## Ca3NiCu3 (C2/m)
r2SCAN results
per-atom electron population of the occupied Ni(3d) states: 9.1
centroid of the occupied Ni 3d PDOS (EF = 0): -1.43 eV
per-atom electron population of the occupied Cu(3d) states: 9.8
centroid of the occupied Cu 3d PDOS (EF = 0): -3.03 eV

## ZrAsSe (P4/nmm)
r2SCAN results
per-atom electron population of the occupied Zr(4d) states: 2.9
per-atom electron population of the occupied As(4s) states: 1.6
centroid of the occupied As 4s PDOS (EF = 0): -11.81 eV
per-atom electron population of the occupied As(4p) states: 3.4
centroid of the occupied As 4p PDOS (EF = 0): -4.53 eV
per-atom electron population of the occupied Se(4p) states: 4.6